{"formula": "hexagonal close-packed Mg", "xc": "MEAM (force field)", "polycrystalline shear modulus in the Voigt-Reuss-Hill approximation [GPa]": 18.91, "polycrystalline Young's modulus (Hill) [GPa]": 48.46, "c11 [GPa]": 63.09, "c12 [GPa]": 26.05, "c13 [GPa]": 21.24, "c33 [GPa]": 69.73, "experimental value": "shear modulus 17 GPa (hcp), Young's modulus 45 GPa (hcp, 298 K), C11 58.5 GPa (single crystal, 298 K, adiabatic), C12 25.6 GPa (hexagonal, single crystal, 298 K), C13 20.8 GPa (single crystal, 298 K, adiabatic), C33 61.7 GPa (hcp, single crystal, 298 K)"}
{"formula": "InAlSb2", "sg": "R3m", "xc": "PBEsol", "polycrystalline shear modulus in the Voigt-Reuss-Hill approximation [GPa]": 24.43, "polycrystalline Young's modulus (Hill) [GPa]": 62.65, "c11 [GPa]": 84.84, "c12 [GPa]": 31.68, "c13 [GPa]": 26.97}
{"formula": "KHgAs", "sg": "P63/mmc", "xc": "PET-OMAD-S (machine-learned potential)", "polycrystalline shear modulus in the Voigt-Reuss-Hill approximation [GPa]": 17.38, "polycrystalline Young's modulus (Hill) [GPa]": 43.44, "c11 [GPa]": 88.54, "c12 [GPa]": 34.03, "c13 [GPa]": 11.34, "c33 [GPa]": 26.12}
{"formula": "Mg4Tl3Ag", "sg": "Im-3m", "xc": "PET-OMAD-S (machine-learned potential)", "polycrystalline shear modulus in the Voigt-Reuss-Hill approximation [GPa]": 12.17, "polycrystalline Young's modulus (Hill) [GPa]": 33.49, "frequency of the highest optical mode at Γ in the computed cell [cm⁻¹]": 209.7, "MgTl–MgAg mixing energy (Pm-3m endmembers as reference) [meV atom⁻¹]": 43.56, "ν_VRH": 0.376}